Simulation summary

formula	space group	case	method	result
TiNb₂Ru₆Al₃	No. 12	Ga_Al (site 2 of 2), substituted fraction x = 1/6	r2SCAN	lattice parameter a 7.493 Å; unit cell dimension b 12.99 Å; unit-cell parameter c 4.329 Å; average bond length at the dopant site (8 nearest neighbors) 2.661 Å; per-atom volume change ΔV/V0 0.045 %
W₃Mo₅	No. 99	Pb_Mo (site 2 of 4), substituted fraction x = 1/20	r2SCAN	lattice parameter a 4.483 Å; unit-cell parameter c 6.350 Å; average bond length at the dopant site (8 nearest neighbors) 2.836 Å; per-atom volume change ΔV/V0 1.289 %
NiCd₃	No. 221	-	r2SCAN	lattice parameter a 4.131 Å; density 9.328 g/cc; mean nearest-neighbour distance 2.921 Å; shortest nearest-neighbor distance 2.921 Å
RbCaH3	Pm-3m	Y substituting for Ca, 1 in 8	r2SCAN	lattice parameter a 4.508 Å; average bond length at the dopant site (6 nearest neighbors) 2.198 Å; per-atom volume change ΔV/V0 -0.467 %